[PBEsol+DMFT] NiPdTaTe3 (space group P2_1/m, #11): highest long-lived on-site d-electron moment in the paramagnetic (PM) phase = 0.046 μ_B, largest instantaneous d-shell magnetic moment = 0.978 μ_B, quasiparticle mass enhancement = 1.089
[PBEsol+DMFT] RuAg2Br6 (space group R-3, #148): highest long-lived on-site d-electron moment in the paramagnetic (PM) phase = 1.742 μ_B, largest instantaneous d-shell magnetic moment = 2.151 μ_B
[PBEsol+DMFT] FeAl (iron monoaluminide) (space group Pm-3m, #221), Nb_Fe center, substitution level 1/16: highest long-lived on-site d-electron moment in the paramagnetic (PM) phase = 1.260 μ_B, largest instantaneous d-shell magnetic moment = 2.023 μ_B
[PBEsol+DMFT] Fe4RhPt (space group P2/m): highest long-lived on-site d-electron moment in the paramagnetic (PM) phase = 2.483 μ_B, largest instantaneous d-shell magnetic moment = 2.740 μ_B
[PBEsol+DMFT] CoPdO2 delafossite, Bi_Co center, dopant: Bi, 14.3%: highest long-lived on-site d-electron moment in the paramagnetic (PM) phase = 0.189 μ_B, largest instantaneous d-shell magnetic moment = 1.095 μ_B
[PBEsol+DMFT] Ni8Ca (space group I4/mmm, #139): highest long-lived on-site d-electron moment in the paramagnetic (PM) phase = 0.314 μ_B, largest instantaneous d-shell magnetic moment = 1.015 μ_B
[PBEsol+DMFT] Fe4MnTi (space group F-43m, #216): highest long-lived on-site d-electron moment in the paramagnetic (PM) phase = 3.557 μ_B, largest instantaneous d-shell magnetic moment = 3.717 μ_B
[PBEsol+DMFT] SnTiS4 (space group Pnc2, #30): highest long-lived on-site d-electron moment in the paramagnetic (PM) phase = 0.022 μ_B, largest instantaneous d-shell magnetic moment = 1.447 μ_B
[PBEsol+DMFT] Fe3Ge (space group Pm-3m, #221), As_Ge center, substitution level 1/8: highest long-lived on-site d-electron moment in the paramagnetic (PM) phase = 1.792 μ_B, largest instantaneous d-shell magnetic moment = 2.328 μ_B
[PBEsol+DMFT] fluorite-type PtAl2 (space group Fm-3m), Cr substituting for Al, 1 in 16: highest long-lived on-site d-electron moment in the paramagnetic (PM) phase = 4.019 μ_B, largest instantaneous d-shell magnetic moment = 4.163 μ_B
[PBEsol+DMFT] Ni5Pt2Fe3 (space group P4/mmm, #123), Al_Ni center (site 2 of 3), dopant: Al, 20%: highest long-lived on-site d-electron moment in the paramagnetic (PM) phase = 2.441 μ_B, largest instantaneous d-shell magnetic moment = 2.707 μ_B
[PBEsol+DMFT] FeNb2 (space group I4/mmm, #139), V_Fe× center, 27-atom host supercell: highest long-lived on-site d-electron moment in the paramagnetic (PM) phase = 0.758 μ_B, largest instantaneous d-shell magnetic moment = 1.896 μ_B